Computed values

Crystal & Symmetry & System & Functional & Result \\
\hline
Al1 Cl4 Ga3 S4 & Cm & - & DFT-r2SCAN & computed VBM–CBM gap 3.82 eV \\
RuMn3Ag2 & Pm & - & DFT-PBEsol & net magnetic moment μ 0.55 μ_B/atom \\
Co4 Ga3 Ta1 & I4/mmm & - & PET-OMat-S (machine-learned potential) & mean atomic volume 12.6 Å³/atom \\
1T-TaS2 & - & - & LDA+SOC & DOS within ~0.2 eV of EF 0.505 states/eV per atom \\
Ba1 F6 Sn1 & Fm-3m & - & evGW@r2SCAN & computed VBM–CBM gap 11.87 eV \\
MgRuIn & Amm2 & -1.2% biaxial strain in the (001) plane & DFT-r2SCAN & computed VBM–CBM gap 0.00 eV \\
In2 Lu6 O1 & Fm-3m & +2% biaxial strain in the (001) plane & WC & DOS within ~0.2 eV of EF 0.906 states/eV per atom \\
Hf1 N6 Sc5 & C2/m & - & MS-B86bl & DOS within ~0.4 eV of EF 0.121 states/eV per atom \\